Computed values

Formula & Symmetry & Theory & Result \\
\hline
Zn3SnF8 & Cm & r2SCAN & electrons per atom (filled shells, Zn 3d) 10; band centre from the valence band top (filled shells, Zn 3d) -3.92 eV; electrons per atom (filled shells, Sn 5s) 1.7; band centre from the valence band top (filled shells, Sn 5s) -2.81 eV; electrons per atom (filled shells, Sn 5p) 0.8; band centre from the valence band top (filled shells, Sn 5p) -3.26 eV \\
C₁₅H₁₂Br₂O₃ & P-1 & r2SCAN+rVV10 & electrons per atom (filled shells, Br 4p) 5.0; band centre from the valence band top (filled shells, Br 4p) -2.41 eV \\